Formula	Case	Theory	Remark	Result
Ge-site-doped SiGe (F-43m) with 3.7×10²⁰ B atoms per cm³ (1.56% of that sublattice)	ordered alloy, periodic array of neutral dopants, at the undoped r2SCAN lattice, no spin-orbit coupling	LAK on r2SCAN geometries	not checked against measurements	band velocity relative to the undoped band's (corrected for the array's band folding, at the Fermi surface) 0.99; spectral weight kept by the unfolded band (at the Fermi surface) 99 %; share of the band on B (at the Fermi surface) 0.9 %; share of the band on the replaced atom before doping (at the Fermi surface) 0.9 %
4H-SiC:In (P63mc, [In] = 1.0×10²¹ cm⁻³, 2.08% of Si sites)	periodic array of neutral dopants, site beside 4 C (hexagonal), at the undoped r2SCAN lattice, site symmetry 3m, no spin-orbit coupling	TASK on r2SCAN geometries	not checked against measurements; another form is close in energy, and other methods may prefer it; the mass is rough, as the band is strongly mixed	band velocity relative to the undoped band's (corrected for the array's band folding, at the Fermi surface) 0.74
Si3Ge in the P-4m2 structure with 12.5% Al occupancy of the Ge sublattice (1.5×10²¹ cm⁻³)	ordered alloy, periodic array of neutral dopants, at the undoped r2SCAN lattice, no spin-orbit coupling	DFT-r2SCAN	not checked against measurements	band velocity relative to the undoped band's (corrected for the array's band folding, at the Fermi surface) 0.97; spectral weight kept by the unfolded band (at the Fermi surface) 82 %; share of the band on Al (at the Fermi surface) 5.8 %; share of the band on the replaced atom before doping (at the Fermi surface) 4.2 %
As-site-doped GaAs (F-43m) with 8.1×10²⁰ Se atoms per cm³ (3.7% of that sublattice)	periodic array of neutral dopants, at the undoped r2SCAN lattice, no spin-orbit coupling	DFT-r2SCAN	not checked against measurements	band velocity relative to the undoped band's (corrected for the array's band folding, at the Fermi surface) 0.96; spectral weight kept by the unfolded band (at the Fermi surface) 95 %; share of the band on Se (at the Fermi surface) 4.3 %; share of the band on the replaced atom before doping (at the Fermi surface) 1.4 %
β-Ga2O3 (space group C2/m) doped with 9.5×10²⁰ cm⁻³ Ti substituting for 2.5% of the Ga	periodic array of neutral dopants, site beside 6 O, at the undoped r2SCAN lattice, no spin-orbit coupling	LAK on r2SCAN geometries	not checked against measurements; dopant states pin the Fermi level, so the carrier count is an estimate	band velocity relative to the undoped band's (corrected for the array's band folding, conduction band, at the level that one electron per dopant would reach) 0.98; spectral weight kept by the unfolded band (conduction band, at the level that one electron per dopant would reach) 97 %; share of the band on Ti (conduction band, at the level that one electron per dopant would reach) 1.2 %; share of the band on the replaced atom before doping (conduction band, at the level that one electron per dopant would reach) 1.3 %
β-Ga2O3:Nb (C2/m) with [Nb] = 1.6×10²¹ cm⁻³ (4.17% of the Ga sites)	periodic array of neutral dopants, site beside 6 O, at the undoped r2SCAN lattice, site symmetry m, no spin-orbit coupling	DFT-r2SCAN	not checked against measurements; dopant states pin the Fermi level, so the carrier count is an estimate	band velocity relative to the undoped band's (corrected for the array's band folding, conduction band, at the level that 0.5 electrons per dopant would reach) 0.95; spectral weight kept by the unfolded band (conduction band, at the level that 0.5 electrons per dopant would reach) 90 %; share of the band on Nb (conduction band, at the level that 0.5 electrons per dopant would reach) 4.6 %; share of the band on the replaced atom before doping (conduction band, at the level that 0.5 electrons per dopant would reach) 2.2 %
ZnO in the P63mc structure containing 8.8×10²⁰ aluminum impurities per cubic centimeter on 2.08% of the zinc lattice positions	periodic array of neutral dopants, at the undoped r2SCAN lattice, no spin-orbit coupling	HSE06 on r2SCAN geometries	not checked against measurements	band velocity relative to the undoped band's (corrected for the array's band folding, at the Fermi surface) 1.02; spectral weight kept by the unfolded band (at the Fermi surface) 99 %; share of the band on Al (at the Fermi surface) 0.5 %; share of the band on the replaced atom before doping (at the Fermi surface) 1.0 %
Si3Ge in the P-4m2 structure with 12.5% Sn occupancy of the Ge sublattice (1.5×10²¹ cm⁻³)	ordered alloy, periodic array of neutral dopants, at the undoped r2SCAN lattice, no spin-orbit coupling	DFT-r2SCAN	not checked against measurements	band velocity relative to the undoped band's (corrected for the array's band folding, conduction band, at the level that one electron per dopant would reach) 1; spectral weight kept by the unfolded band (conduction band, at the level that one electron per dopant would reach) 98 %; share of the band on Sn (conduction band, at the level that one electron per dopant would reach) 4.7 %; share of the band on the replaced atom before doping (conduction band, at the level that one electron per dopant would reach) 4.4 %
P-doped Si3Ge (P-4m2) with 12.5% of the Ge sites substituted (1.5×10²¹ cm⁻³)	ordered alloy, periodic array of neutral dopants, at the undoped r2SCAN lattice, no spin-orbit coupling	HSE06 on r2SCAN geometries	not checked against measurements	band velocity relative to the undoped band's (corrected for the array's band folding, at the Fermi surface) 1; spectral weight kept by the unfolded band (at the Fermi surface) 95 %; share of the band on P (at the Fermi surface) 7.7 %; share of the band on the replaced atom before doping (at the Fermi surface) 4.4 %
4H-SiC (P63mc) with Ga on 2.08% of the C sites (1.0×10²¹ cm⁻³)	periodic array of neutral dopants, site beside 4 Si (hexagonal), at the undoped r2SCAN lattice, site symmetry 3m, no spin-orbit coupling	TASK on r2SCAN geometries	not checked against measurements; another form is close in energy, and other methods may prefer it	band velocity relative to the undoped band's (corrected for the array's band folding, valence band, at the level that one hole per dopant would reach) 0.77; spectral weight kept by the unfolded band (valence band, at the level that one hole per dopant would reach) 72 %; share of the band on Ga (valence band, at the level that one hole per dopant would reach) 1.2 %; share of the band on the replaced atom before doping (valence band, at the level that one hole per dopant would reach) 1.6 %
3C polytype of SiC (F-43m) with tin substituting for 3.7% of the silicon at a dopant density of 1.8×10²¹ cm⁻³	periodic array of neutral dopants, at the undoped r2SCAN lattice, no spin-orbit coupling	LAK on r2SCAN geometries	not checked against measurements	band velocity relative to the undoped band's (corrected for the array's band folding, conduction band, at the level that one electron per dopant would reach) 1; spectral weight kept by the unfolded band (conduction band, at the level that one electron per dopant would reach) 98 %; share of the band on Sn (conduction band, at the level that one electron per dopant would reach) 4.2 %; share of the band on the replaced atom before doping (conduction band, at the level that one electron per dopant would reach) 2.6 %
In-site-doped In2O3 (Ia-3) with [Lu]/([Lu] + [In]) = 3.12% (9.5×10²⁰ cm⁻³)	periodic array of neutral dopants, site beside 6 O, at the undoped r2SCAN lattice, site symmetry 2, no spin-orbit coupling	DFT-r2SCAN	not checked against measurements; another form is close in energy, and other methods may prefer it	band velocity relative to the undoped band's (corrected for the array's band folding, conduction band, at the level that one electron per dopant would reach) 0.98; spectral weight kept by the unfolded band (conduction band, at the level that one electron per dopant would reach) 98 %; share of the band on Lu (conduction band, at the level that one electron per dopant would reach) 0.6 %; share of the band on the replaced atom before doping (conduction band, at the level that one electron per dopant would reach) 1.7 %